Calculated properties

## orthorhombic Ga5Al3AsSb7 (Pmm2), neutral gallium vacancy (VGa) (site 2 of 3), 32-atom supercell
r2SCAN+D4 results
calculated maximum bandgap in the neighbourhood of the Fermi energy: 0.434 eV
calculated energy gap between occupied and unoccupied states: 0.000 eV

## rhombohedral AuCoS2 (R-3m), (11-20) surface plane, film thickness 10.0 Å
GAM results
remark: doubtful: it includes the strain energy of another functional's geometry
specific surface energy: 0.5 J m⁻²

## monoclinic In5GaPSb5 (Cm)
HSE06 results
calculated energy gap between occupied and unoccupied states: 0.088 eV

## CrB-type ScGa, (1 0 0) surface plane, film thickness 4.0 Å
r2SCAN results
average nearest-neighbor distance: 2.584 Å
slab thickness between the outermost nuclei: 1.753 Å
minimum atomic pair distance r_min: 2.487 Å

## monoclinic Hf2WTiO8 (Pm), niobium dopant on a hafnium site (NbHf) (site 1 of 2), 1-in-4 replacement
vdW-DF-C09 results
density of states within about 0.4 eV of the Fermi energy: 0.454 states/eV per atom
near-E_F spin polarization: 11.07 %
M_tot per cell: 1.025 μB
largest local spin magnetic moment μ_spin: 0.467 μB

## hexagonal CaYS2 (P63/mmc)
PBEsol results
remark: without LO-TO splitting
top zone-centre optical mode: 299 cm^-1

## tetragonal Cr2Co (I4/mmm), aluminum dopant on a cobalt site (AlCo), 1-in-9 replacement
v2-sregTM results
density of states within about 0.4 eV of the Fermi energy: 0.925 states/eV per atom

## monoclinic Si8Se3S (Cm)
HSE06 results
calculated band-gap energy: 0.6 eV